Calculated properties

## AgGaSe2O8 (space group C2/m), uniaxial strain ∥ [001]: +3.6%, transverse dimensions constant
r2SCAN results
remark: doubtful
orientationally averaged effective hole mass (harmonic average): 4.471 m_0

## cubic YOH (space group F-43m)
PBEsol results
orientationally averaged effective hole mass (harmonic average): 1.714 m_0

## C10H10F6ClN2P (space group C2/m), shear strain of +1.5% between the [100] and [010] directions
r2SCAN+D3(BJ) results
remark: doubtful
orientationally averaged effective hole mass (harmonic average): 6.557 m_0

## Ca3SnF2 (space group Cmcm), pressure: 1 GPa
HSE06 results
remark: doubtful
orientationally averaged effective hole mass (harmonic average): 1.673 m_0

## C6H2B2Cl2O4 (space group P-1)
HSE06+D3(BJ) results
remark: doubtful
orientationally averaged effective hole mass (harmonic average): 2.182 m_0

## Cd2Al2O5 (space group R3m)
r2SCAN results
orientationally averaged effective hole mass (harmonic average): 2.636 m_0

## ordered Al0.5Ga0.5S (space group Cm), at the lattice parameters of AlGaSe2
mBJ results
orientationally averaged effective hole mass (harmonic average): 1.308 m_0

## CO2 (space group Pbcn), pressure: 2 GPa
HISS results
remark: doubtful
orientationally averaged effective hole mass (harmonic average): 2.452 m_0

## Cu2N2C2SO (space group Pm)
TASK results
remark: doubtful
orientationally averaged effective hole mass (harmonic average): 1.107 m_0

## KNaSr2Cl6 (space group R3), ε_[11-20] = +0.75%, uniaxial
r2SCAN results
remark: doubtful
orientationally averaged effective hole mass (harmonic average): 1.710 m_0

## PbMg5Se4Te2 (space group P3m1)
r2SCAN results
orientationally averaged effective hole mass (harmonic average): 0.554 m_0

## AgCN (space group R3m), biaxially strained by +0.5% in the (11-20) plane
mTASK results
orientationally averaged effective hole mass (harmonic average): 1.877 m_0

## Cs2SCl2Br4 (space group I4/mmm)
PBEsol+D3(BJ) results
remark: doubtful
orientationally averaged effective hole mass (harmonic average): 1.198 m_0

## C8H2F4O4 (space group C2/m), at 4.5 GPa
r2SCAN+D3(BJ) results
orientationally averaged effective hole mass (harmonic average): 3.925 m_0

## ordered In0.4Al0.6N (space group C2/m)
TM results
orientationally averaged effective hole mass (harmonic average): 0.593 m_0

## Sr2TeSe2 (space group I4/mmm), pressure: 4 GPa
LAK results
orientationally averaged effective hole mass (harmonic average): 0.540 m_0